When Sc5In2N7 (R-3m, no. 166) (+2.25% (0001) biaxial strain, out-of-plane dimension fixed) is calculated with PBE, the mean distance to the nearest neighbour is 2.306 Å, the shortest distance from N to its first shell of neighbours is 2.285 Å and the longest distance from N to its first shell of neighbours is 2.368 Å.
We ran PBE on Rb4Au7Sn2 (R-3m) (+2.25% biaxial strain in the (11-20) plane, other dimensions held) and found that its mean distance to the nearest neighbour is 3.012 Å, its shortest distance from Au to its first shell of neighbours is 2.684 Å and its longest distance from Au to its first shell of neighbours is 2.849 Å.
We ran PBE on SrCaHf2O6 (P4/mmm, no. 123) (cell parameters taken from SrPbHf2O6) and found that its mean distance to the nearest neighbour is 2.238 Å and its mean distance from the Ca site to its 12 nearest neighbours is 2.916 Å.
When a sheet of ZrSnS4 (on the lattice of ZrSnSe4) is calculated with LDA, the mean distance to the nearest neighbour is 2.545 Å, the height between the outermost atoms is 2.791 Å and the mean distance from the S site to its 3 nearest neighbours is 2.576 Å.
We ran PBEsol on CoPtB (Ima2) (on the lattice of CoNiB) and found that its mean distance to the nearest neighbour is 2.055 Å and its mean distance from the Pt site to its 15 nearest neighbours is 2.436 Å.
When MoRu (P4/mmm, no. 123) (cell parameters taken from NbRu) is calculated with PBEsol, the mean distance to the nearest neighbour is 2.724 Å and the mean distance from the Mo site to its 14 nearest neighbours is 2.903 Å.
We ran PBE+D3(BJ) on NbWS4 (P-6m2) (+2% uniaxial strain along [11-20], other dimensions held) and found that its mean distance to the nearest neighbour is 2.434 Å, its shortest distance from Nb to its first shell of neighbours is 2.450 Å and its longest distance from Nb to its first shell of neighbours is 2.460 Å.
We ran PBE on BC2N (Pmm2, no. 25) (+4.5% [010] uniaxial strain, lateral dimensions fixed) and found that its mean distance to the nearest neighbour is 1.551 Å, its shortest distance from C to its first shell of neighbours is 1.527 Å and its longest distance from C to its first shell of neighbours is 1.633 Å.
We ran PBE on InGaAlSb3 (P3m1) (+1.5% biaxial strain in the (0001) plane, other dimensions held) and found that its mean distance to the nearest neighbour is 2.739 Å, its shortest distance from Al to its first shell of neighbours is 2.713 Å and its longest distance from Al to its first shell of neighbours is 2.767 Å.
When SnGeSeTe (Pmn21, no. 31) (+3% (010) biaxial strain, out-of-plane dimension fixed) is calculated with rev-vdW-DF2, the mean distance to the nearest neighbour is 2.766 Å, the shortest distance from Sn to its first shell of neighbours is 2.761 Å and the longest distance from Sn to its first shell of neighbours is 2.868 Å.
We ran PBE on K2Te (Fm-3m, no. 225) (+1.8% [001]/[110] shear strain) and found that its mean distance to the nearest neighbour is 3.548 Å, its shortest distance from K to its first shell of neighbours is 3.548 Å and its longest distance from K to its first shell of neighbours is 3.586 Å.
When ordered In0.6Al0.4As (Cm, no. 8) (+1.5% (001) biaxial strain, out-of-plane dimension fixed) is calculated with r²SCAN, the mean distance to the nearest neighbour is 2.550 Å, the shortest distance from In to its first shell of neighbours is 2.640 Å and the longest distance from In to its first shell of neighbours is 2.676 Å.
We ran PBE on ZnAg2Ge (Fm-3m, no. 225) (cell parameters taken from LiAg2Ge) and found that its mean distance to the nearest neighbour is 2.786 Å and its mean distance from the Zn site to its 8 nearest neighbours is 2.786 Å.
When PbGe3 (P-4m2, no. 115) (cell parameters taken from SnGe3) is calculated with PBEsol, the mean distance to the nearest neighbour is 2.516 Å and the mean distance from the Pb site to its 4 nearest neighbours is 2.643 Å.
When Ta2W3MoN6 (P3m1, no. 156) (+3% (11-20) biaxial strain, out-of-plane dimension fixed) is calculated with PBE, the mean distance to the nearest neighbour is 2.041 Å, the shortest distance from W to its first shell of neighbours is 2.013 Å and the longest distance from W to its first shell of neighbours is 2.150 Å.
We ran PBE on WPb2 (P6422, no. 181) (cell parameters taken from WSn2) and found that its mean distance to the nearest neighbour is 2.921 Å and its mean distance from the Pb site to its 10 nearest neighbours is 2.991 Å.
We ran PBEsol on Y4GaN5 (R-3m, no. 166) (cell parameters taken from Sc4GaN5) and found that its mean distance to the nearest neighbour is 2.197 Å and its mean distance from the Y site to its 6 nearest neighbours is 2.247 Å.
We ran PBE on ordered Hf0.75Zr0.25S2 (P-4m2, no. 115) (cell parameters taken from Hf3TiS8) and found that its mean distance to the nearest neighbour is 2.520 Å and its mean distance from the Zr site to its 4 nearest neighbours is 2.529 Å.
We ran r²SCAN on Nb3Se4 (P63/m, no. 176) (cell parameters taken from Nb3Te4) and found that its mean distance to the nearest neighbour is 2.633 Å and its mean distance from the Se site to its first shell of neighbours is 2.806 Å.
We ran PBEsol on hexagonal close-packed Os (+2% [11-20] uniaxial strain, lateral dimensions fixed) and found that its mean distance to the nearest neighbour is 2.675 Å, its shortest distance from Os to its first shell of neighbours is 2.675 Å and its longest distance from Os to its first shell of neighbours is 2.784 Å.
We ran PBE on a sheet of TiSnS4 (+1.5% biaxial strain in its plane) and found that its mean distance to the nearest neighbour is 2.497 Å, its height between the outermost atoms is 2.855 Å, its shortest distance from S to its first shell of neighbours is 2.463 Å and its longest distance from S to its first shell of neighbours is 2.644 Å.
We ran PBEsol on ZrTi3MoN5 (R3m, no. 160) (-2.4% (0001) biaxial strain, out-of-plane dimension fixed) and found that its mean distance to the nearest neighbour is 2.094 Å, its shortest distance from Zr to its first shell of neighbours is 2.197 Å and its longest distance from Zr to its first shell of neighbours is 2.217 Å.
When ordered Cd0.5Zn0.5O (Cm, no. 8) (cell parameters taken from MgZnO2) is calculated with PBE, the mean distance to the nearest neighbour is 1.977 Å and the mean distance from the Cd site to its 4 nearest neighbours is 2.153 Å.
We ran PBEsol on TiMo (Cmmm, no. 65) (+2.4% [100]/[010] shear strain) and found that its mean distance to the nearest neighbour is 2.639 Å, its shortest distance from Ti to its first shell of neighbours is 2.639 Å and its longest distance from Ti to its first shell of neighbours is 3.139 Å.